First-principles data

1. Ca2La4Hf2ON (space group I4/mmm): HSE06 E_f -0.49 eV/atom
2. SrAuP (space group P-6m2): HSE06 E_f -0.95 eV/atom
3. HfTiNS (space group R3m): HSE06 E_f -1.59 eV/atom
4. AlPSeS2 (space group C2/m): rVV10 E_f -0.51 eV/atom
5. Lu3ScS3O4 (space group Amm2): SevenNet-l3i5 (machine-learned potential) E_f -2.87 eV/atom
6. Pt2GaSi (space group P4/mmm): MS2 (remark: doubtful: it includes the strain energy of another functional's geometry) E_f -0.35 eV/atom
7. PbSnSe2 (space group P4/nmm): r2SCAN E_f -0.54 eV/atom
8. Ir2SbAsSe2 (space group P21): N12 E_f -0.45 eV/atom
9. Zr6Al3CN2 (space group C2/m): PBEsol E_f -1.02 eV/atom
10. ZrTiPSe2 (space group P2/m): MACE-MPA-0 (machine-learned potential) (remark: doubtful: it includes the strain energy of another functional's geometry) E_f -1.24 eV/atom
11. CoNi4 (space group Immm): MACE-MPA-0 (machine-learned potential) E_f 0.00 eV/atom
12. RhPdZnGa (space group F-43m): HSE06 (remark: doubtful: it includes the strain energy of another functional's geometry) E_f -0.78 eV/atom
13. NbRu3RhAl3 (space group Amm2): OFR2 E_f -0.75 eV/atom
14. La2Ru4ZnSn3 (space group P-4m2): HSE06 (remark: doubtful: it includes the strain energy of another functional's geometry) E_f -0.38 eV/atom
15. InGa6P5As2 (space group R3m): rMS-RPBEl (remark: doubtful: it includes the strain energy of another functional's geometry) E_f -0.32 eV/atom
16. Hf3TaC4 (space group Pmmm): PET-OMat-S (machine-learned potential) E_f -0.95 eV/atom